## cubic AlP, (1 1 0) facet, 9.7 Å thick
r2SCAN results
ionization potential: 6.0 eV

## Si₂GeSn (P3m1), (112̄0) facet, H-capped slab of thickness 8.1 Å
PBEsol results
ionization potential: 4.7 eV